DFT results

Calculations on Sc on Ga's site at the intrinsic stacking fault on (111) in GaP (space group F-43m) (charge 0) with r²SCAN (VASP) yield a Bader charge of Sc (on the site nearest the fault plane) of 1.7 e, a shortest Sc-P distance (on the site nearest the fault plane) of 2.520 Å, a displacement of Sc off its site (on the site nearest the fault plane) of 0.05 Å, a Bader charge of Sc (far from the fault) of 1.7 e, a shortest Sc-P distance (far from the fault) of 2.515 Å and a displacement of Sc off its site (far from the fault) of 0.01 Å.
With transition-state theory on r²SCAN+rVV10, we obtain for the reaction O-H* + RuCp2 → O-Ru(C5H5)* + CpH (RuCp2 = bis(cyclopentadienyl)ruthenium) on amorphous HfO2 with 6.7 OH per nm² (1.19 nm² cell, gas at 10 Pa) (remark: not checked against measurements; one patch of a glass that a learned potential made) a Arrhenius activation energy of desorption of the gaseous product (250 °C) of 1.11 eV, a log10 of the prefactor of desorption of the gaseous product in s⁻¹ (250 °C) of 18.0 and a log10 of the rate constant of desorption of the gaseous product in s⁻¹ (250 °C) of 7.4.
Calculations on C in-diffusion at Si-terminated IrSi(011) (axes b < a < c, 1.3 C atoms/nm², from its most stable site on the surface to that up to 2.15 Å deep) with r²SCAN+rVV10 + harmonic transition-state theory on rescaled rev-vdW-DF2 geometries and vibrations (remark: not checked against measurements) yield a log10 of the rate constant in s⁻¹ (200 °C) of -4.8, a log10 of the rate constant in s⁻¹ (300 °C) of -1.7 and a log10 of the rate constant in s⁻¹ (400 °C) of 0.5.
Calculations on the gas-phase dissociation Mo(OAc)3 → Mo(OAc)2 + OAc with B2GP-PLYP-D3(BJ)//ωB97X-D3(BJ) (remark: not checked against measurements) yield a bond dissociation energy at 0 K of 4.17 eV.